First-principles data

[LDA] NaAgClBr(11-20) (No. 160), 8.1 Å thick: electron affinity = 3.30 eV